* CuC2O4·3H2O in Pcca: r2SCAN+U+rVV10 enthalpy of formation -1.09 eV/atom
* KTlUCl₆ in No. 163: r2SCAN+U E_above_hull 19 meV/atom, crystallographic density Dx 3.62 g/cm3